DFT results

crystal & symmetry & case & functional & remark & result \\
\hline
AlN & F-43m & +1.6% biaxial strain in the (001) plane & PBE & - & E_strain 4.431 meV/atom; average of the two in-plane principal stresses (tension taken as positive) 4.065 GPa \\
cubic TaKO₃ & - & (001) in-plane biaxial strain of -3% & PBE & - & E_strain 38.86 meV/atom; average of the two in-plane principal stresses (tension taken as positive) -16.68 GPa \\
hcp Zr & - & [0001]–[1-100] shear strain: +1.12% & CHGNet 0.3.0 (machine-learned potential) & - & E_strain 0.075 meV/atom; shearing stress (τ) 0.089 GPa \\
InCuI₄ & P-3m1, #164 & (0001) in-plane biaxial strain of -1.2% & PBE+D3(BJ) & - & E_strain 1.404 meV/atom; average of the two in-plane principal stresses (tension taken as positive) -0.594 GPa \\
antifluorite Rb2Se & Fm-3m & +2.4% biaxial strain in the (110) plane & PET-MAD-S 1.6 (machine-learned potential) & - & E_strain 3.893 meV/atom; average of the two in-plane principal stresses (tension taken as positive) 0.584 GPa \\
AlInAsP & Pmm2, #25 & uniaxial strain ∥ [100]: +1% & PET-OMAD-S (machine-learned potential) & - & E_strain 0.613 meV/atom; uniaxial stress (tension positive) 0.839 GPa \\
Zn₃MgO₄ & Amm2, #38 & -2.4% strain along the [010] axis, no transverse cell relaxation & PBEsol & - & E_strain 4.861 meV/atom; uniaxial stress (tension positive) -5.196 GPa \\
CuNi3In2 & P-6m2 & +1% biaxial strain in the (0001) plane, other dimensions held & PBEsol & - & E_strain 2.189 meV/atom \\
Mn3Pt & P63/mmc & +1.5% uniaxial strain along [1-100] & LDA & - & E_strain 3.201 meV/atom; uniaxial stress (tension positive) 6.070 GPa \\
ScSn2BiO6 & Imm2 & -4.5% biaxial strain in the (001) plane, other dimensions held & PET-OMat-S+D3(BJ) (machine-learned potential) & - & E_strain 51.10 meV/atom; average of the two in-plane principal stresses (tension taken as positive) -13.62 GPa \\
kesterite SnHgCu₂Se₄ & - & +2% biaxial strain parallel to (001), zero out-of-plane strain & SevenNet-l3i5 (machine-learned potential) & - & E_strain 6.876 meV/atom; average of the two in-plane principal stresses (tension taken as positive) 2.058 GPa \\
MnFeGe2 & P21 & +0.8% uniaxial strain along [100] & PET-OMat-S (machine-learned potential) & - & E_strain 0.437 meV/atom; uniaxial stress (tension positive) 1.327 GPa \\
WMo7N8 & P3m1 & -4.5% biaxial strain in the (0001) plane, other dimensions held & PET-OMAD-S (machine-learned potential) & - & E_strain 101.8 meV/atom; average of the two in-plane principal stresses (tension taken as positive) -40.81 GPa \\
Bi₃Sn₃Th₂ & R-3m, #166 & uniaxial strain ∥ [0001]: +1.5% & PET-OMat-S (machine-learned potential) & - & E_strain 1.436 meV/atom; uniaxial stress (tension positive) 1.062 GPa \\
4H-Ag & P6₃/mmc, #194 & [1-100]–[0001] shear strain: +2.25% & EAM (force field) & - & E_strain 0.633 meV/atom; shearing stress (τ) 0.523 GPa \\
TiCs₂F₆ & P-3m1, #164 & uniaxial strain ∥ [1-100]: -2.4% & PBEsol & - & E_strain 1.374 meV/atom; uniaxial stress (tension positive) -0.824 GPa \\
VAsO₅ & P-1, #2 & +3% biaxial strain parallel to (001), zero out-of-plane strain & vdW-DF2 & - & E_strain 9.839 meV/atom; average of the two in-plane principal stresses (tension taken as positive) 3.385 GPa \\
GeSn₂N₄ & P2₁/m, #11 & [100]–[010] shear strain: +5.4% & r²SCAN+D3(BJ) & - & E_strain 4.817 meV/atom; shearing stress (τ) 1.894 GPa \\
In₆Se₇ & P2₁/m, #11 & uniaxial strain ∥ [100]: -2% & SevenNet-0 (machine-learned potential) & - & E_strain 1.248 meV/atom; uniaxial stress (tension positive) -0.719 GPa \\
GaIn₂ScN₄ & Cmmm, #65 & (001) in-plane biaxial strain of -1.2% & PBE & - & E_strain 3.285 meV/atom; average of the two in-plane principal stresses (tension taken as positive) -3.629 GPa \\
Ga2AlPAs2 & P3m1 & +0.5% biaxial strain in the (0001) plane & PBE & - & E_strain 0.553 meV/atom; average of the two in-plane principal stresses (tension taken as positive) 0.774 GPa \\
Ni₂Pd & Immm, #71 & uniaxial strain ∥ [001]: -0.75% & MEAM (force field) & - & E_strain 0.386 meV/atom; uniaxial stress (tension positive) -1.346 GPa \\
monoclinic Nb₆C₅ & C2/m, #12 & +2.4% strain along the [100] axis, no transverse cell relaxation & PET-OMat-S (machine-learned potential) & - & E_strain 8.678 meV/atom; uniaxial stress (tension positive) 9.177 GPa \\
L12 AuCu3 & Pm-3m & +2% uniaxial strain along [001] & CHGNet 0.3.0 (machine-learned potential) & - & E_strain 0.820 meV/atom; uniaxial stress (tension positive) 1.014 GPa \\
Al13Os4 & C2/m & +2.4% shear strain between [001] and [010] & PET-OMAD-S (machine-learned potential) & - & E_strain 2.197 meV/atom; shearing stress (τ) 1.944 GPa \\
Ni₆GeSi & P4/mmm, #123 & uniaxial strain ∥ [001]: -2% & PET-OMat-S (machine-learned potential) & - & E_strain 2.550 meV/atom; uniaxial stress (tension positive) -3.655 GPa \\
Ge₄Si & Imma, #74 & (001) in-plane biaxial strain of -3% & Tersoff (force field) & - & E_strain 19.86 meV/atom; average of the two in-plane principal stresses (tension taken as positive) -4.931 GPa \\
Mn₄CdS₅ & R-3m, #166 & (0001) in-plane biaxial strain of +0.75% & PBEsol & doubtful & E_strain 0.598 meV/atom \\
AuLiS & Fddd, #70 & +3% biaxial strain parallel to (100), zero out-of-plane strain & LDA & - & E_strain 9.956 meV/atom; average of the two in-plane principal stresses (tension taken as positive) 2.834 GPa \\
PtCu5 & Cmmm & +2% uniaxial strain along [001] & PET-OMAD-S (machine-learned potential) & - & E_strain 1.392 meV/atom; uniaxial stress (tension positive) 1.915 GPa \\
CrWB₈ & C2/m, #12 & (100) in-plane biaxial strain of -3% & PET-OMat-S (machine-learned potential) & - & E_strain 30.40 meV/atom; average of the two in-plane principal stresses (tension taken as positive) -21.40 GPa \\
AlSc₄YN₆ & P4mm, #99 & +2% biaxial strain parallel to (001), zero out-of-plane strain & MACE-MPA-0 (machine-learned potential) & - & E_strain 11.77 meV/atom; average of the two in-plane principal stresses (tension taken as positive) 7.648 GPa \\